First-principles data

| compound | symmetry | case | theory | remark | result |
|---|---|---|---|---|---|
| cubic NbMnFeAl | No. 216 | Mo_Nb, 1 in 8 | r2SCAN+rVV10 | doubtful | electronic density of states near the Fermi level (within about 0.4 eV) 0.550 states/eV per atom; spin polarization near the Fermi level -27.35 %; total spin moment ms of the cell 40.26 μ_B; max. atomic spin moment ms 3.473 μ_B |
| tetragonal LiCuAg2Cl4 | No. 121 | - | DFT-HSE06 | - | optical reflectivity at a wavelength of 589 nm 7.888 %; n at 589 nm 1.781; k at 589 nm 0.000; n at 193 nm 2.007; k at 193 nm 0.250 |